Zn2In2N2SO (Pm) was studied in r2SCAN, where its orientationally averaged effective hole mass (harmonic average) equals 0.225 mₑ. In2Al3As3Sb2 (Imm2) ((001) biaxial strain, ε = +0.5%) was studied in r2SCAN, where its orientationally averaged effective hole mass (harmonic average) equals 0.171 mₑ, its E_strain equals 0.374 meV per atom and its average in-plane normal stress (+ tensile, − compressive) equals 0.442 GPa. Within r²SCAN+D3(BJ), zinc thiogallate (P-3m1) (with the lattice vectors of ZnIn2S4) is found to have an orientationally averaged effective hole mass (harmonic average) of 0.539 mₑ. Within MS2, Sn4GeSe5 (I4) (remark: doubtful) is found to have an orientationally averaged effective hole mass (harmonic average) of 0.188 mₑ.